First-principles data

r2SCAN ΔSCF on r2SCAN+rVV10 geometries gives a surface O atom (bonded to H and Hf, and to Al of the adsorbate; 0.1 Å above the adsorbate-free surface's top heavy atom) beside the adsorbed product of the step O-AlMeCl* + H2O → O-AlCl(OH)* + CH4 (earlier: AlMe2Cl monomer binds at O-H and loses Me as CH4) on hydroxyl-covered monoclinic HfO2(-111) with OH densities of 2.3 nm⁻² (terminal) and 2.3 nm⁻² (bridging) (coverage 0.76 per nm²) (remark: its lab check passed, but had no case like this; the product may have lower forms) an E_B(O 1s) (adsorbate-free surface E_vac = 0, calibrated to one experimental line) of 537.72 eV, an O 1s core-level shift with respect to the substrate line of 2.52 eV, an initial-state contribution to the substrate-referenced oxygen 1s binding-energy shift of 1.06 eV and an O 1s core-level shift from the substrate line (final-state part only) of 1.46 eV.
r2SCAN ΔSCF on r2SCAN+rVV10 geometries gives a surface O atom (bonded to 3 Al; 2.3 Å below the adsorbate-free surface's top heavy atom) beside the adsorbed product of the step O-H* + ZrCp(NMe2)3 → O-Zr(C5H5)(NMe2)2* + HNMe2 on (0001) face of alpha-phase Al2O3, hydroxylated to 5.1 terminally bound and 5.1 bridge-bonded OH per nm² (coverage 0.73 per nm²) (remark: its lab check passed, but had no case like this; the product may have lower forms) an E_B(O 1s) (adsorbate-free surface E_vac = 0, calibrated to one experimental line) of 536.15 eV, an O 1s core-level shift with respect to the substrate line of -0.37 eV, an initial-state contribution to the substrate-referenced oxygen 1s binding-energy shift of -0.55 eV and an O 1s core-level shift from the substrate line (final-state part only) of 0.18 eV.
HSE06 ΔSCF on r2SCAN+rVV10 geometries predicts that a surface O atom (bonded to Si, and to Al of the adsorbate; 0.4 Å below the adsorbate-free surface's top heavy atom; one of 2 alike) beside the adsorbed product of the step O-H* + O-AlCl2* → (O)2AlCl* + HCl (earlier: AlCl3 monomer binds at O-H and loses Cl as HCl) on (101) surface of α-cristobalite SiO2 with a single-silanol density of 4.9 nm⁻² (coverage 0.61 per nm²) (remark: its lab check passed, but had no case like this; the product may have lower forms) has an E_B(O 1s) (adsorbate-free surface E_vac = 0, calibrated to one experimental line) of 537.10 eV and an O 1s core-level shift with respect to the substrate line of -0.85 eV.
HSE06 ΔSCF on r2SCAN+rVV10 geometries gives an O atom (in CHO2; bonded to C; accepting 2 H bonds from O) of reacted HCOOH (split into CHO2 (on Zn) and H (on O)) on hydroxylated wurtzite ZnO(10-10) (OH_t 3.0 nm⁻², OH_br 3.0 nm⁻², H2O 3.0 nm⁻²) (coverage 0.75 per nm²) (remark: other products may be lower) an E_B(O 1s) (adsorbate-free surface E_vac = 0, calibrated to one experimental line) of 536.64 eV and an O 1s core-level shift with respect to the substrate line of 1.68 eV.
PBEsol ΔSCF on r2SCAN+rVV10 geometries gives an O atom (in C2H5O; bonded to C, and to Zr of the surface; accepting an H bond from O) of reacted EtOH (split into C2H5O (on Zr) and H (on O)) on clean monoclinic ZrO2(001) surface (coverage 0.93 per nm²) (remark: its lab check passed, but had no case like this; the surface is metastable, as it has a lower form; other products may be lower) an E_B(O 1s) (adsorbate-free surface E_vac = 0, calibrated to one experimental line) of 536.71 eV and an O 1s core-level shift with respect to the substrate line of 0.89 eV.